First-principles data

According to hybrid DFT (HSE06), SnAg3F7 in Cm, no. 8 has a calculated band gap Eg of 2.88 eV.

At the DFT (r2SCAN) level, GaSrSi in P63/mmc, no. 194 shows a V/N of 23.9 Å³ per atom.

According to r2SCAN+rVV10, NaLiO2 in P63/mmc has an enthalpy of formation of -1.43 eV per atom.

At the r2SCAN+rVV10 level, CeGeO4 in I41/a shows a V/N of 12.0 Å³ per atom.

According to r2SCAN+rVV10, ScTlSe2 in P63/mmc, no. 194 has a ρ_calc of 6.53 g/cm^3, an energy relative to the most stable decomposition products of 25 meV atom⁻¹ and an atomisation energy per atom of 4.42 eV per atom.

At the r2SCAN+rVV10 level, Ba3GeBr2 in P-3m1 shows a V/N of 33.6 Å³ per atom.

At the DFT (r2SCAN) level, K4Cu2Te5 in Imm2 shows a V/N of 32.7 Å³ per atom.

At the DFT (r2SCAN) level, RuYbH3 in Pm-3m, no. 221 shows an enthalpy of formation of -0.52 eV per atom.

At the r2SCAN+rVV10 level, Bi4I3Br in Cmc21 shows a conduction-band density of states effective mass of 0.59 m0, a minimum directional electron effective mass of 0.14 m0, an electron effective mass in the heaviest direction of 2.90 m0, a CB to CB+1 separation ΔE at the CBM k-point of 0.01 eV, a hole density-of-states effective mass of 1.44 m0 and a minimum eigenvalue of the hole effective-mass tensor of 0.57 m0.

According to an independent-particle absorption spectrum (r2SCAN+rVV10, shifted to HSE06's gap), Li2MgZnN2 in R3m has an optical birefringence at 589 nm of 0.014, a refractive index at 589 nm of 2.32 and a calculated absorption onset offset E_onset − Eg of 0.02 eV.

At the r2SCAN+rVV10 level, KNaZnPb in P21/m shows a calculated min. direct gap of 0.20 eV.

According to an optimally tuned hybrid (PBE-based, with a spin-orbit correction), scheelite-type LuAsO4 has a calculated band gap indirectness (E_dir − Eg) from the optimally tuned hybrid of 0.00 eV.